At the DD-r²SCAN level, Ti on Hf's site in HfZrO4 in Pc (net spin 2 μB at charge +2 and 1 μB at charge +1) (remark: the same atoms are lower as another defect) shows a mass-weighted displacement ΔQ between the charge states (+2/+1) of 2.92 amu^½ Å and a largest displacement of an atom between the charge states (+2/+1) of 0.19 Å.
According to HISS, Ca on La's site in rhombohedral LaAlO3 in R-3c (net spin 2 μB at charge +1 and 1 μB at charge 0) has a mass-weighted displacement ΔQ between the charge states (+1/0) of 2.79 amu^½ Å and a largest displacement of an atom between the charge states (+1/0) of 0.19 Å.
At the HSE06 level, Mg incorporated on the Zn sublattice complexed with the F interstitial in indium gallium zinc oxide in P2/m, No. 10 (ordered cations, spin moment of 2 μB in the +1 charge state and 1 μB in the 0 charge state, with the 0 state in a metastable geometry) (remark: the same atoms are lower as another defect; the spin is unsure) shows a mass-weighted displacement ΔQ between the charge states (+1/0) of 3.62 amu^½ Å and a largest displacement of an atom between the charge states (+1/0) of 0.22 Å.
According to r2SCAN, N incorporated on the O sublattice complexed with the H interstitial in cubic indium sesquioxide (total magnetic moment 0 μB for q = +2 and 1 μB for q = +1, metastable configuration at q = +2) (remark: one charge is never the lowest (negative U)) has a mass-weighted displacement ΔQ between the charge states (+2/+1) of 5.41 amu^½ Å and a largest displacement of an atom between the charge states (+2/+1) of 0.82 Å.
According to r2SCAN, Pt incorporated on the Al sublattice in sapphire (aluminium oxide) (μ_tot(q = +1) = 0 μB, μ_tot(q = 0) = 1 μB) has a mass-weighted displacement ΔQ between the charge states (+1/0) of 1.64 amu^½ Å and a largest displacement of an atom between the charge states (+1/0) of 0.19 Å.
At the HSE06 level, Si on the C site complexed with the O interstitial in 4H-carborundum (h configuration on the C sublattice, M(q = +2) = 0 μ_B, M(q = +1) = 1 μ_B, with the q = +1 state metastable) (remark: one charge is never the lowest (negative U)) shows a mass-weighted displacement ΔQ between the charge states (+2/+1) of 4.18 amu^½ Å and a largest displacement of an atom between the charge states (+2/+1) of 0.55 Å.
At the HSE06 level, Ni incorporated on the Sn sublattice in rutile stannic oxide in P4_2/mnm, No. 136 (μ_tot(q = -1) = 3 μB, μ_tot(q = -2) = 2 μB) (remark: the spin is unsure) shows a mass-weighted displacement ΔQ between the charge states (-1/-2) of 1.02 amu^½ Å and a largest displacement of an atom between the charge states (-1/-2) of 0.08 Å.
At the r2SCAN level, N incorporated on the O sublattice complexed with an O vacancy in monoclinic gallia (O sites: CN = 3 to Ga, d_avg = 1.91 Å, and CN = 4 to Ga, d_avg = 2.01 Å, M = 0 μB (q = +1), 1 μB (q = 0), metastable at q = +1) (remark: one charge is never the lowest (negative U)) shows a mass-weighted displacement ΔQ between the charge states (+1/0) of 9.71 amu^½ Å and a largest displacement of an atom between the charge states (+1/0) of 1.10 Å.
At the HSE06 level, a Hf vacancy complexed with the H interstitial in monoclinic hafnium dioxide in P2_1/c, No. 14 (total magnetic moment 0 μB for q = +1 and 1 μB for q = 0, metastable configuration at q = 0) shows a mass-weighted displacement ΔQ between the charge states (+1/0) of 5.40 amu^½ Å and a largest displacement of an atom between the charge states (+1/0) of 0.75 Å.
At the HSE06+D3(BJ) level, S substituting for O near the interface of amorphous Al2O3 on single-layer MoS2 (at a depth of 1.0 Å in amorphous Al2O3 from interface 1, 3-fold coordinated by Al) (remark: one site in one model; includes a wider rearrangement of the stack; not converged with the cell's size; this method missed its lab check; includes rebonding) shows a mass-weighted displacement ΔQ between the charge states (+2/0) of 5.2 amu^½ Å.
According to r2SCAN, Ru incorporated on the Ti sublattice in antiferrodistortive strontium titanium oxide (μ_tot(q = -1) = 1 μB, μ_tot(q = -2) = 0 μB) (remark: depends on the cell's size; may include a distortion of the host itself) has a mass-weighted displacement ΔQ between the charge states (-1/-2) of 1.10 amu^½ Å and a largest displacement of an atom between the charge states (-1/-2) of 0.05 Å.
According to HSE06, O_i near the a-HfO2/a-InGaZnO4 interface (site 1.6 Å into a-InGaZnO4 as measured from interface 1, bonding partners 1 In + 1 O + 1 Zn and 1 Hf + 1 In + 1 Zn in charge states 0 and -2, respectively) (remark: one site in one model; the glass itself may hold the carrier; includes a wider rearrangement of the stack; not converged with the cell's size; this method missed its lab check; includes rebonding) has a mass-weighted displacement ΔQ between the charge states (0/-2) of 25.0 amu^½ Å.
At the HSE06 level, Ca on Al's site next to a vacancy of Al in wurtzite AlN in P63mc (net spin 2 μB at charge -2 and 1 μB at charge -3, in a metastable form at charge -2) (remark: the pair isn't bound at some charges) shows a mass-weighted displacement ΔQ between the charge states (-2/-3) of 1.28 amu^½ Å and a largest displacement of an atom between the charge states (-2/-3) of 0.11 Å.
According to HSE06, Ti incorporated on the Si sublattice complexed with a N vacancy in β-trisilicon tetranitride in P6_3/m, No. 176 (N sublattice position coordinated by 3 Si atoms, mean separation 1.73 Å, total spin magnetization 0 μB (charge state -1), 1 μB (charge state -2), metastable state of the -2 defect) has a mass-weighted displacement ΔQ between the charge states (-1/-2) of 1.01 amu^½ Å and a largest displacement of an atom between the charge states (-1/-2) of 0.10 Å.
According to r2SCAN, Mg incorporated on the Ge sublattice in alpha-quartz germanium oxide (total magnetic moment 0 μB for q = 0 and 1 μB for q = -1, metastable configuration at q = 0) (remark: it has rearranged away from the named sites) has a mass-weighted displacement ΔQ between the charge states (0/-1) of 10.28 amu^½ Å and a largest displacement of an atom between the charge states (0/-1) of 0.97 Å.
According to HSE06, B on Si's site next to Ge on Si's site in alpha-quartz SiO2 in P3221 (net spin 1 μB at charge 0 and 0 μB at charge -1) has a mass-weighted displacement ΔQ between the charge states (0/-1) of 4.31 amu^½ Å and a largest displacement of an atom between the charge states (0/-1) of 0.58 Å.